| Crystal | Space group | Case | Theory | Remark | Result |
|---|---|---|---|---|---|
| scheelite HfGeO4 | - | Co_Ge defect, sublattice concentration 1/8 | DSH | doubtful: the run may have ended in a false, metastable or unconverged electronic or spin state | theoretical maximum bandgap in the neighbourhood of the Fermi energy 3.651 eV; theoretical energy gap between occupied and unoccupied states 1.443 eV; M_tot per cell 3 μB; largest on-site spin moment 3.233 μB |
| VPd5Au2 | I4/mmm, tetragonal | neutral H_i defect, 32-site supercell | HSE12s | - | spin polarisation in the vicinity of the Fermi level 11.03 %; M_tot per cell 7.94 μB; largest on-site spin moment 1.972 μB |
| Ti3Zn2O | - | (001) film, about 8 Å thick (on the ordered crystal's own axes) | HSE06 | - | work function Φ 3.66 eV |
| Sc2FeSi2 | C2/m | (010) surface, 7.9 Å film | r2SCAN | - | electronic DOS in a window of about ±0.2 eV centered on the Fermi energy 0.645 states/eV per atom; spin polarisation in the vicinity of the Fermi level -26.34 %; largest on-site spin moment 2.544 μB |
| Sr2FeReO6 | I4/m | (100) surface, 5.5 Å film | HSE06 | - | largest on-site spin moment 3.306 μB |
| Ti2Al | Pnma | (010) surface, 9.0 Å film | LDA | - | electronic DOS in a window of about ±0.2 eV centered on the Fermi energy 1.268 states/eV per atom |
| VPd3Te8 | C2/m, monoclinic | Br_Te defect (site 1 of 3), sublattice concentration 1/24 | PBEsol | not the ground state | electronic DOS in a window of about ±0.4 eV centered on the Fermi energy 0.571 states/eV per atom; spin polarisation in the vicinity of the Fermi level 19.26 %; M_tot per cell 5.215 μB; largest on-site spin moment 1.758 μB |
| delta-Al3Ni2 | - | Mo_Ni defect, sublattice concentration 1/12 | r2SCAN | - | length of lattice vector a 4.041 Å; lattice constant c 4.915 Å; doped-site bond distance d_avg, averaged over the 11 nearest neighbours 2.612 Å; change in average atomic volume 2.895 % |